Task: estimate the PET-OMat-S (machine-learned potential) result for a (100)-oriented surface of orthorhombic LaFe2AsN [#63] (3.8 Å thick layer).
Answer: surface energy 1.26 J/m²

Task: estimate the SevenNet-l3i5 (machine-learned potential) result for a (11-20)-oriented surface of hexagonal ScIn2GaO6 [#187] (5.1 Å thick layer).
Answer: surface energy 1.12 J/m²

Task: estimate the DFT-r2SCAN result for a (11-20)-oriented surface of rhombohedral PdNiSi4 [#166] (3.9 Å thick layer) (remark: doubtful: it includes the strain energy of another functional's geometry).
Answer: surface energy 1.11 J/m²

Q: What does RPBE give for a (110)-oriented surface of antifluorite Li2Se [#225] (17.0 Å thick layer) (remark: doubtful: it includes the strain energy of another functional's geometry)?
A: The surface energy is 0.44 J/m².

Task: estimate the PET-OMAD-S (machine-learned potential) result for the (010) surface of HfZr2TiN2 [Amm2] (7.6 Å film).
Answer: surface energy 2.17 J/m²

Q: What does DFT-PBE give for the (010) surface of VW3Si8 [Immm] (3.9 Å film)?
A: The surface energy is 2.32 J/m².

Task: estimate the DFT-PBE result for a (001)-oriented surface of tetragonal TaNb4N5 [#87] (4.3 Å thick layer) (remark: doubtful: it includes the strain energy of another functional's geometry).
Answer: surface energy 1.04 J/m²

As measured, Cu (Fm-3m) has a mean surface energy of 1.725 J/m² (crystal-vapour).
Task: estimate the DFT-PBE result for a (001)-oriented surface of Cu (10.9 Å thick layer).
Answer: surface energy 1.45 J/m²

Task: estimate the RPBE result for a (100)-oriented surface of monoclinic Cu3In2AlO6 [#12] (5.1 Å thick layer) (remark: doubtful: it includes the strain energy of another functional's geometry).
Answer: surface energy 1.09 J/m²

Task: estimate the DFT-PBEsol result for a (010)-oriented surface of orthorhombic Pt2GeSi [#26] (6.0 Å thick layer).
Answer: surface energy 1.93 J/m²

Q: What does DFT-PBEsol give for a (11-20)-oriented surface of rhombohedral Pb4SnS2Te3 [#166] (8.8 Å thick layer)?
A: The surface energy is 0.29 J/m².

Q: What does DFT-r2SCAN give for a (11-20)-oriented surface of rhombohedral InAlO3 [#160] (6.5 Å thick layer)?
A: The surface energy is 1.44 J/m².